Simulation summary

ordered SnS$_{1.5}$Se$_{0.5}$ (No. 156), point defect As$_{\mathrm{S}}$ (site 3 of 3), 1 in every 12 substituted by vdW-DF2 (remark: doubtful) → cell spin magnetic moment 0.077 μ_B, max. atomic spin moment m$_{s}$ 0.025 μ_B
Ag$_{5}$CuSn$_{2}$ (No. 6), point defect Au$_{\mathrm{Ag}}$ (site 2 of 5), 10% Au-doped, at a (001) biaxial strain of +0.8% (ordered structure's axes) by WC → N(E) within ~0.4 eV of E$_{F}$ 0.259 states/eV per atom
NaLaHf2O6 (Imm2) by SevenNet-0 (machine-learned potential) → volume per atom 13 Å3/atom
(001) orthorhombic perovskite sodium tantalate surface (No. 62), 10.9 Å thick film by r²SCAN (remark: doubtful: it includes the strain energy of another functional's geometry) → surface energy σ 1.2 J m⁻²
(100) silica surface (No. 33), 10.3 Å thick film by GGA-PBEsol → calculated VBM–CBM gap 2.2 eV [experiment: bulk SiO2 (phase not stated): band gap 8.6 eV]
(110) zinc-blende Si$_{0.5}$Ge$_{0.5}$ surface, hydrogen-terminated film, 15.8 Å thick by PBE0@PBE → calculated VBM–CBM gap 2.2 eV [experiment: Si0.5Ge0.5 (alloy, amorphous): optical gap 1.45 eV (film, hydrogenated a-Si,Ge:H, about 50 at.% Ge, glow discharge, Tauc plot)]
Cu$_{2}$InAlO$_{4}$ (No. 2), point defect Zn$_{\mathrm{Al}}$, 1 in every 4 substituted by WC → calculated largest spacing between adjacent energy levels near the Fermi level 0.933 eV, calculated gap between the highest occupied and lowest unoccupied levels 0.000 eV
SnMoS2Se2 (Cm), sheet, 2 layers by PBE+D3(BJ) → work function φ 5.5 eV
(100) WNb surface (No. 65), 8.0 Å thick film by LDA → N(E) within ~0.2 eV of E$_{F}$ 0.974 states/eV per atom
HfZrN2 (P-6m2), (11-20) surface, 6.3 Å film by GGA-PBEsol → surface energy σ 2.8 J m⁻²
(110) ordered Hf$_{0.5}$Zr$_{0.5}$O$_{2}$ surface (No. 88), 7.1 Å thick film by GGA-PBE → ionization energy 5.7 eV
TaPt$_{3}$S$_{2}$Se$_{6}$ (No. 6) by PBE+rVV10L → N(E) within ~0.4 eV of E$_{F}$ 0.266 states/eV per atom
(100) monoclinic gallium oxide surface, 18.2 Å thick film by GGA-PBE → average nearest-neighbor distance 1.889 Å, slab thickness between the outermost nuclei 16.30 Å, shortest nearest-neighbor distance 1.850 Å
(100) iridium oxide surface (No. 136), 9.1 Å thick film by GGA-PBEsol → N(E) within ~0.2 eV of E$_{F}$ 0.759 states/eV per atom
LiSrTiH$_{6}$ (No. 216), point defect Cd$_{\mathrm{Li}}$, 1 in every 4 substituted by revPBE (remark: doubtful) → calculated largest spacing between adjacent energy levels near the Fermi level 1.436 eV
GST124 (No. 160), 2D form, 1L by LDA (remark: doubtful) → ionization energy 5.4 eV
(100) Al$_{5}$N$_{3}$As$_{2}$ surface (No. 119), 7.1 Å thick film by GGA-PBE → N(E) within ~0.2 eV of E$_{F}$ 0.051 states/eV per atom
sodium tetrafluoroaurate (No. 140), neutral point defect V$_{\mathrm{Au}}$, calculated in a cell of 24 atoms by GGA-PBE → max. atomic spin moment m$_{s}$ 0.293 μ_B
In$_{3}$NP$_{2}$ (No. 156) by HSE06+D3(BJ) → calculated VBM–CBM gap 0.0 eV
(110) ZB indium phosphide surface, 4.2 Å thick film by GGA-PBE → EA 3.6 eV [experiment: electron affinity 4.38 eV (single crystal, (110) face, photoelectric threshold minus gap)]
zirconia (No. 137), point defect Ta$_{\mathrm{Zr}}$, 1 in every 8 substituted by vdW-DF-cx → cell spin magnetic moment 0.907 μ_B, max. atomic spin moment m$_{s}$ 0.569 μ_B
WMo (P4/mmm), (110) surface, 4.5 Å film by GGA-PBE → surface energy σ 2.9 J m⁻²
(100) Hf$_{3}$Si$_{2}$ surface (No. 127), 10.5 Å thick film by r²SCAN → N(E) within ~0.2 eV of E$_{F}$ 0.750 states/eV per atom
(110) RuIr surface (No. 123), 9.5 Å thick film by MACE-MPA-0 (machine-learned potential) → surface energy σ 2.9 J m⁻²